Task: estimate the r²SCAN result for intermetallic CaSn (Cmcm).
Answer: percent change in lattice parameter a per 1% change in volume 0.35, percent change in lattice parameter b per 1% change in volume 0.34 and linear strain along c (%) per 1% increase in volume 0.31